Calculated properties

When Mo diffusion along the coincidence-site-lattice interface between Ru(0001) and N-terminated TiN(111) (16:13 lattice match, 13.9° rotation, strains of 0.3% and 0.3% in TiN) is calculated with GGA-PBEsol (remark: the same calculation in r2SCAN missed its lab check; an idealized interface), the migration barrier of the pair of substitutional Mo and a vacancy on Ru sites (along [2-1-10]) is 2.88 eV and the migration barrier of the pair of substitutional Mo and a vacancy on Ru sites (along [01-10]) is 2.88 eV.